1. aqueous conversion of SiF3(NHSiH3) and H3PO4 into SiH3(NH2) and SiF3(OP(O)(OH)2), 1 mol dm⁻³ in pure water, undissociated forms, no explicit solvent: DLPNO-CCSD(T)/CBS//B3LYP-D4 plus ωB97M-V/SMD solvation (remark: checked against only a few measurements) G(products) − G(reactants) at 25 °C -8.1 kJ mol⁻¹
2. conversion of HF and Si(OH)3(CH2Cl) to CH3Cl and SiF(OH)3 in an aqueous medium, 1 mol dm⁻³ in pure water, undissociated forms, no explicit solvent: PBE0-D3(BJ)/SMD//B3LYP-D4 (remark: checked against only a few measurements; the continuum hydrates HF too weakly) G(products) − G(reactants) at 25 °C -140.0 kJ mol⁻¹